{"formula": "Zn8PdPt", "sg": "P4/m", "xc": "r2SCAN+SOC", "calculated band gap [eV]": 0.00}
{"formula": "NaLiSn2Br6", "sg": "R3, no. 146", "xc": "r²SCAN", "bulk modulus B [GPa]": 9}
{"formula": "BeHg3TeS3", "sg": "R3m", "xc": "HSE12", "calculated band gap [eV]": 1.50}
{"formula": "ZrNbW2C2", "sg": "Pm, no. 6", "xc": "PBEsol", "remark": "without LO-TO splitting", "highest phonon wavenumber at q = 0 (without LO–TO splitting) [cm⁻¹]": 683}
{"formula": "Zn5Hg3S8", "sg": "P3m1", "case": "on the lattice of Cd5Hg3S8", "xc": "TPSS", "calculated band gap [eV]": 0.41}
{"formula": "RbTaF6", "sg": "Fm-3m, no. 225", "xc": "r²SCAN", "mean atomic volume [Å3/atom]": 26.3}
{"formula": "Y4FeRuNi2", "sg": "I4/mmm, no. 139", "xc": "PBEsol", "mean atomic volume [Å3/atom]": 18.4}
{"formula": "Ni2PdS4", "sg": "Cmmm, no. 65", "case": "at 12 GPa", "xc": "r²SCAN", "lowest optical-branch frequency at the BZ center (negative for an imaginary mode) [cm⁻¹]": 97.28}